HfO2 (space group Pca21), Al on Hf's site next to interstitial H, charge -1, spin 1/2, about C1 symmetry, nucleus: Hf with 7 O at 2.05 to 2.44 Å, with the most spin by HSE06 hybrid DFT (remark: hardly checked against measurements for such a metal; this charge is never the stable one; the electron may be partly the host's own; the orbital term is left out, and may be large; the isotropic part lacks core polarization) -> isotropic hyperfine coupling constant of ¹⁷⁷Hf -4.55 MHz, axial part (A∥ − A_iso)/2 of the ¹⁷⁷Hf hyperfine tensor 6.37 MHz